First-principles data

Crystal, System, Functional, Remark, C 1s core-level shift with respect to C bound to 3 H and one C in gas-phase dimethylaluminum isopropoxide (DMAI) [eV], Initial-state part of the C 1s shift (relative to C bonded to 3 H and C in gaseous AlMe2(OiPr)) [eV], Final-state (screening) part of the C 1s shift (relative to C bonded to 3 H and C in gaseous AlMe2(OiPr)) [eV]
amorphous SiO2 with 4.1 OH per nm², "C atom (bonded to 3 H and C; one of 2 alike) of intact adsorbed AlMe2(OiPr), coverage 0.69 per nm²", r2SCAN ΔSCF on r2SCAN+rVV10 geometries, "not checked against measurements; one small patch, and a learned potential made the glass; the surface is metastable, as it has a lower form; at best metastable, as a reacted form is lower", 0.27, 0.94, -0.67